Simulation summary

According to PBEsol, CuAg₄Ba₂Ge₃ [P-4m2] (+0.5% isotropic strain within the (001) plane) (remark: doubtful) has a density of states within about 0.2 eV of the Fermi level of 0.414 states/eV per atom.
According to LDA, L12 Rh₃Ti (under +5.4% shear between [110] and [001]) has a density of states within about 0.2 eV of the Fermi level of 0.918 states/eV per atom, a mean Fermi velocity of 4.073 10⁵ m/s, an energy relative to the unstrained cell of 24.61 meV/atom and a shear stress of 10.75 GPa.
According to PBEsol+SOC, Ni₂SiGe [Fm-3m] (pressure: 12 GPa) has a density of states within about 0.2 eV of the Fermi level of 0.323 states/eV per atom and a mean Fermi velocity of 6.766 10⁵ m/s.
According to r2SCAN, ScRu2 [Fd-3m] has a density of states within about 0.2 eV of the Fermi level of 0.982 states/eV per atom, a shear modulus (Hill average) of 40.44 GPa, a Young's modulus (Hill average) of 113.8 GPa, an elastic constant C11 of 228.7 GPa, an elastic constant C12 of 191.3 GPa and an elastic constant C44 of 67.30 GPa.
At the r²SCAN+D3(BJ) level, Pt₂TiSSe₅ [P3m1] shows a density of states within about 0.2 eV of the Fermi level of 0.135 states/eV per atom.
According to r²SCAN+D3(BJ), Pt2ZnGe2 [P-3m1] (at 4 GPa) has a density of states within about 0.2 eV of the Fermi level of 0.374 states/eV per atom.
According to HSE06, eta-Sn₄Au [Ccce] (initial space group Ccce) has a density of states within about 0.2 eV of the Fermi level of 0.356 states/eV per atom.
At the r²SCAN-L level, ScPtCu2 [P4/mmm] shows a density of states within about 0.2 eV of the Fermi level of 0.632 states/eV per atom and a mean Fermi velocity of 4.386 10⁵ m/s.
At the HSE06 level, rock-salt LaSb [Fm-3m] shows a density of states within about 0.2 eV of the Fermi level of 0.075 states/eV per atom.
At the LDA (VWN) level, orthorhombic CrB shows a density of states within about 0.2 eV of the Fermi level of 0.673 states/eV per atom and a mean Fermi velocity of 3.394 10⁵ m/s.
At the optB88-vdW level, Ga₂Ru₃Mo₃ [R3m] (+3% isotropic strain within the (0001) plane) shows a density of states within about 0.2 eV of the Fermi level of 0.445 states/eV per atom.
At the PBEsol level, GaHgLa [P6₃/mmc] shows a density of states within about 0.2 eV of the Fermi level of 0.793 states/eV per atom, a shear modulus (Hill average) of 35.23 GPa, a Young's modulus (Hill average) of 89.77 GPa, an elastic constant C11 of 142.5 GPa, an elastic constant C12 of 45.38 GPa and an elastic constant C13 of 52.05 GPa.
At the r2SCAN level, Rh₂V₅Ta [P-4m2] (-1% isotropic strain within the (001) plane) (remark: doubtful: the average over energy may be far from the value at the Fermi level itself, and can even change the other way) shows a density of states within about 0.2 eV of the Fermi level of 0.710 states/eV per atom.
According to OFR2, Au₃Zr [Pmmn] (-1.5% isotropic strain within the (010) plane) has a density of states within about 0.2 eV of the Fermi level of 0.491 states/eV per atom.
According to LAK, AgNb₂Te₄ [P3m1] has a density of states within about 0.2 eV of the Fermi level of 0.583 states/eV per atom.
According to WC, Pd₂PtCo [I-4m2] has a density of states within about 0.2 eV of the Fermi level of 1.223 states/eV per atom, a mean Fermi velocity of 2.893 10⁵ m/s, a spin polarisation near the Fermi level of -46.11 % and a largest spin moment on one atom of 2.069 μB.